1. nonpolar Pbcn phase of HfO2 with 12.5% cation-site Gd and 6.25% anion-site F substitution, σ = 0, single SQS configuration, Hf28Gd4O60F4: r²SCAN+rVV10 mean Bader net atomic charge on gadolinium 2.25 e, mean Bader net atomic charge on hafnium 2.73 e, mean Bader net atomic charge on oxygen -1.37 e, mean Bader net atomic charge on fluorine -0.82 e